DFT results

We ran HISS on N_2O≡Si dangling bond near the Si(001)/Si2N2O interface (3.5 Å into the amorphous Si2N2O from interface 1, total charge 0, reaction: Si• + HF → Si-F + H) (remark: one path at one site in one model; the released atom ends up bonded, not free; an end point may not be fully relaxed; not checked against measurements) and found that its relative energy of the initial state (zero: separated neutral dangling bond and HF gas molecule) is 0.06 eV, its transition-state energy relative to the isolated neutral dangling bond and gas-phase HF is 1.12 eV, its relative energy of the final state (zero: separated neutral dangling bond and HF gas molecule) is -0.45 eV and its ΔE_rxn (separated reactants → separated products) is -0.80 eV.
When a Si DB backed by three O atoms near the Si(110)/SiO2 interface (4.3 Å into the amorphous SiO2 from interface 2, total charge 0, reaction: Si• + HF → Si-F + H) is calculated with r²SCAN (remark: one path at one site in one model; the released atom ends up bonded, not free; may include a change elsewhere in the stack; the reactants have a lower arrangement; not checked against measurements), the relative energy of the initial state (zero: separated neutral dangling bond and HF gas molecule) is 0.06 eV.
When a Si dangling bond back-bonded to two O atoms and one Si atom near the SiO2/Si0.75Ge0.25(110) interface (Si0.75Ge0.25 strained to Si) (1.4 Å into the amorphous SiO2 from interface 1, total charge 0, reaction: Si• + HF → Si-F + H) is calculated with r²SCAN (remark: one path at one site in one model; not checked against measurements), the relative energy of the initial state (zero: separated neutral dangling bond and HF gas molecule) is 0.20 eV, the transition-state energy relative to the isolated neutral dangling bond and gas-phase HF is 0.98 eV, the relative energy of the final state (zero: separated neutral dangling bond and HF gas molecule) is -0.75 eV and the ΔE_rxn (separated reactants → separated products) is -0.68 eV.
We ran HISS on a Si dangling bond (backed by three O) near the interface of SiO2 on the polar faces of 4H-SiC (4.6 Å into the amorphous SiO2 from interface 1, the Si face, (0001), of 4H-SiC against SiO2, total charge 0, reaction: Si• + HF → Si-F + H) (remark: one path at one site in one model; the released atom ends up bonded, not free; an end point may not be fully relaxed; the reactants have a lower arrangement; not checked against measurements) and found that its relative energy of the initial state (zero: separated neutral dangling bond and HF gas molecule) is -0.11 eV.